formula  space group  case  method  remark  surface formation energy [J m⁻²]
TiSi (100)  #65  5.4-Å-thick slab  PBEsol  -  1.8
GaAl₂PAs₂ (112̄0)  #156  5.9-Å-thick slab  PBE+D3(BJ)  doubtful: it includes the strain energy of another functional's geometry  1.0
AgCuIn₄ (100)  #97  6.9-Å-thick slab  MACE-MPA-0 (machine-learned potential)  -  0.5
B3 MgSe (110)  -  6.3-Å-thick slab  rSCAN  doubtful: it includes the strain energy of another functional's geometry  0.6
HgZnSeTe (112̄0)  #160  8.6-Å-thick slab  PET-MAD-S 1.6 (machine-learned potential)  -  0.3
chalcostibite-type CuSbSe₂ (010)  -  4.0-Å-thick slab  PET-MAD-S 1.6 (machine-learned potential)  -  0.2
NbP  I41md  (110) surface, 7.1 Å film  PBE  -  2.2
CdZn₄STe₄ (100)  #44  8.7-Å-thick slab  Stillinger-Weber (force field)  -  0.7
AlAs (110)  -  6.1-Å-thick slab  PET-MAD-S 1.6 (machine-learned potential)  -  0.9
c-Na₃SbS₄ (001)  -  14.2-Å-thick slab  PBEsol  -  0.3
Zr₂Ti₂CrN₅ (010)  #71  4.4-Å-thick slab  PBEsol  -  1.4
SnGe₂N₄ (010)  #11  8.1-Å-thick slab  PBE  -  1.6
Al₃NPAs (112̄0)  #156  5.5-Å-thick slab  PBE  doubtful: it includes the strain energy of another functional's geometry  0.6
W₃Mo₂Si₁₀ (010)  #69  7.8-Å-thick slab  PBEsol  -  2.7
NiAgCu₂ (110)  #99  5.7-Å-thick slab  r2SCAN  -  1.6
PdCoO₂ delafossite (112̄0)  -  8.6-Å-thick slab  PW91  doubtful: it includes the strain energy of another functional's geometry  1.5
La₂Ni₂In (101)  #127  5.2-Å-thick slab  PET-OMat-S (machine-learned potential)  -  0.8
Ga4AlP5  Imm2  (100) surface, 7.8 Å film  PBEsol  doubtful: it includes the strain energy of another functional's geometry  0.9
sinoite (Si₂N₂O)  -  (010) slab, 11.0-Å-thick slab  MACE-MPA-0 (machine-learned potential)  -  2.0
SnGeO₄ (010)  #65  13.3-Å-thick slab  rigid-ion Morse (force field)  -  1.9
Pt2Si  I4/mmm  (100) surface, 9.9 Å film  MACE-MPA-0 (machine-learned potential)  doubtful  1.4
TiNbGe4  F222  (110) surface, 6.5 Å film  PBEsol  -  1.6
Cd2STe  R3m  (11-20) surface, 8.9 Å film  rSCAN  doubtful: it includes the strain energy of another functional's geometry  0.3
NaBiS₂ (112̄0)  #166  8.1-Å-thick slab  PBE  doubtful: it includes the strain energy of another functional's geometry  0.4